Computed values

At the BEEF-vdW against the same mixture level, Zr4CoP (P4/mcc) (compare: mixture) shows a formation energy from competing phases (BEEF-vdW) of 65 meV/atom. At the BEEF-vdW against the same mixture level, Ba4PtBiP (P4/mmm) (compare: mixture) shows a formation energy from competing phases (BEEF-vdW) of 54 meV/atom. At the BEEF-vdW against the same mixture level, Zr2CuSb3 (P-4m2) (compare: mixture) shows a formation energy from competing phases (BEEF-vdW) of 43 meV/atom. According to BEEF-vdW against the same mixture, LiIrSi4 (I4/mcm) (compare: mixture) has a formation energy from competing phases (BEEF-vdW) of 34 meV/atom. At the BEEF-vdW against the same mixture level, SrSn4 (Cmcm) (compare: mixture) shows a formation energy from competing phases (BEEF-vdW) of 0.0 meV/atom. According to BEEF-vdW against the same mixture, Y3Au2 (P4/mbm) (compare: mixture) has a formation energy from competing phases (BEEF-vdW) of 22 meV/atom. At the BEEF-vdW against the same mixture level, ScNb2B4C (R-3m) (compare: mixture) shows a formation energy from competing phases (BEEF-vdW) of 39 meV/atom. According to BEEF-vdW against the same mixture, LaAuSb2 (P4/nmm) (compare: mixture) has a formation energy from competing phases (BEEF-vdW) of 13 meV/atom. At the BEEF-vdW against the same mixture level, C54 TiGe2 (Fddd) (compare: mixture) shows a formation energy from competing phases (BEEF-vdW) of 21 meV/atom.